When orthorhombic La₂Ti₂O₇(010) [Cmc2₁] is calculated with r2SCAN+rVV10, the electron affinity (semilocal DFT) is 3.61 eV and the semi-local DFT ionization potential (IP) is 6.85 eV.